Simulation summary

antiperovskite Ca₃SnO (space group Pm-3m), Ca self-interstitial (Caᵢ), at the allowed chemical potentials that minimize its formation energy
functional: r2SCAN with HSE06 band edges
remark: further charges may be stable
formation energy with Fermi level at valence band top (charge +2): 4.89 eV

C₁₅H₁₀Cl₂O (space group P-1), C vacancy (V_C), 2i site at (0.42, 0.48, 0.32), in equilibrium with the host's decomposition products
functional: r2SCAN+rVV10 with HSE06 band edges
formation energy with Fermi level at valence band top (charge +1): 0.60 eV
formation energy with Fermi level at valence band top (charge 0): 0.73 eV

wurtzite cadmium telluride (space group P6₃mc), Te self-interstitial (Teᵢ), at the allowed chemical potentials that minimize its formation energy
functional: r2SCAN+rVV10 with HSE06 band edges
formation energy with Fermi level at valence band top (charge +2): 1.30 eV
formation energy with Fermi level at valence band top (charge +1): 1.27 eV
formation energy with Fermi level at valence band top (charge 0): 1.63 eV
formation energy with Fermi level at valence band top (charge -1): 3.98 eV
formation energy with Fermi level at valence band top (charge -2): 5.28 eV

ZrOTe (space group P4/nmm), Cl on the O site (Cl_O), at the allowed chemical potentials that minimize its formation energy
functional: r2SCAN+rVV10 with HSE06 band edges
remark: further charges may be stable
formation energy with Fermi level at valence band top (charge +1): 1.85 eV
formation energy with Fermi level at valence band top (charge 0): 3.10 eV

ordered CuAlTe₀.₅Se₁.₅ (space group C2), N on the Se site (N_Se), Wyckoff position 2b at (0, 0.76, 0.5), most favourable chemical potential limit for the defect
functional: r2SCAN with HSE06 band edges
formation energy with Fermi level at valence band top (charge 0): 2.90 eV
formation energy with Fermi level at valence band top (charge -1): 2.98 eV

zinc-blende magnesium sulfide, Li on the Mg site (Li_Mg), at the allowed chemical potentials that minimize its formation energy
functional: r2SCAN with HSE06 band edges
formation energy with Fermi level at valence band top (charge +1): 0.93 eV
formation energy with Fermi level at valence band top (charge 0): 1.15 eV
formation energy with Fermi level at valence band top (charge -1): 2.63 eV

Cu2ZnSnSe3S (space group P1), Se vacancy, site 1a at 0.91 0.85 0.25, in the growth that favours it most
functional: r2SCAN with HSE06 band edges
remark: further charges may be stable
formation energy with Fermi level at valence band top (charge 0): 1.26 eV

GaVO4 (space group C2/m), Mg on Ga's site, in the growth that favours it most
functional: r2SCAN with HSE06 band edges
remark: further charges may be stable
formation energy with Fermi level at valence band top (charge +1): 1.61 eV
formation energy with Fermi level at valence band top (charge -1): 2.85 eV